gas-phase dissociative ionization e⁻ + GeMe2(iPr) → GeMe(iPr)⁺ + CH3 + 2 e⁻ / PBE0-D3(BJ)//ωB97X-D3(BJ) (remark: not checked against measurements) / thermochemical threshold energy at 0 K 9.55 eV
CHCHCHCHCC* → CCHCHCHCC* + H* on Cu(111) / harmonic transition-state theory on r2SCAN+rVV10//rev-vdW-DF2 (remark: the same calculation in rev-vdW-DF2 missed its lab check on barriers) / log10 of the forward rate constant in s⁻¹ (200 °C) 5.4 / log10 of the forward rate constant in s⁻¹ (300 °C) 6.7 / log10 of the forward rate constant in s⁻¹ (400 °C) 7.7 / log10 of the backward rate constant in s⁻¹ (300 °C, per site at unit coverages) 6.5